With DFT (r2SCAN), we obtain for MgZnAgF5 in Cmc21, #36 an atomic volume of 12.6 A^3/atom. Calculations on Hf5Ga3 in P63/mcm, #193 with optB88-vdW yield a density of states within about 0.4 eV of the Fermi energy of 0.734 states/eV per atom.